DFT results

HISS run on beta-gallium sesquioxide, Au(Ga) center, at the Ga site with 6 O neighbors (average distance 2.00 Å), spin moment 1 μB in the +1 charge state and 0 μB in the 0 charge state (remark: the host also self-traps holes; such values missed their lab check) finished: free-to-bound emission linewidth at 0 K (hole capture in charge state 0) = 0.52 eV
DD-r2SCAN run on gallium mononitride (GaN), Ca(Ga)-P(N) complex, total magnetic moment 1 μB for q = +2 and 0 μB for q = +1, metastable configuration at q = +2 (remark: it has rearranged away from the named sites; one charge is never the lowest (negative U); such values missed their lab check) finished: emission bandwidth at 0 K for electron capture by a center of charge +2 = 0.45 eV
r2SCAN meta-GGA run on elemental silicon (Si), In(Si)-C(i) complex, total magnetic moment 1 μB for q = 0 and 0 μB for q = -1 (remark: such values missed their lab check) finished: emission bandwidth at 0 K for electron capture by a center of charge 0 = 0.11 eV, free-to-bound emission linewidth at 0 K (hole capture in charge state -1) = 0.11 eV
DD-r2SCAN run on monoclinic zirconium(IV) oxide in P21/c, Pt(Zr) center, total magnetic moment 0 μB for q = 0 and 1 μB for q = -1 (remark: one charge is never the lowest (negative U); such values missed their lab check) finished: emission bandwidth at 0 K for electron capture by a center of charge 0 = 0.62 eV
HISS run on α-quartz silicon(IV) oxide in P3221, Tc(Si) center, total magnetic moment 2 μB for q = +1 and 1 μB for q = 0 (remark: the spin is unsure; such values missed their lab check) finished: emission bandwidth at 0 K for electron capture by a center of charge +1 = 0.59 eV, free-to-bound emission linewidth at 0 K (hole capture in charge state 0) = 0.62 eV
HSE06 hybrid DFT run on α-aluminum(III) oxide in R-3c, Ta(i) center, total magnetic moment 2 μB for q = -1 and 1 μB for q = -2, metastable configuration at q = -2 (remark: one charge is never the lowest (negative U); the spin is unsure; such values missed their lab check) finished: free-to-bound emission linewidth at 0 K (hole capture in charge state -2) = 0.65 eV
HISS run on hafnium zirconate (HfZrO4) in Pc, Ta(Hf) center, total magnetic moment 0 μB for q = +1 and 1 μB for q = 0 (remark: the host also self-traps holes; such values missed their lab check) finished: free-to-bound emission linewidth at 0 K (hole capture in charge state 0) = 0.58 eV
r2SCAN meta-GGA run on monoclinic hafnium(IV) oxide, C(O)-Vac(O) complex, O sites: CN = 4 to Hf, d_avg = 2.20 Å, and CN = 3 to Hf, d_avg = 2.08 Å, M = 1 μB (q = -1), 0 μB (q = -2), metastable at q = -2 (remark: the host also self-traps holes; such values missed their lab check) finished: free-to-bound emission linewidth at 0 K (hole capture in charge state -2) = 0.46 eV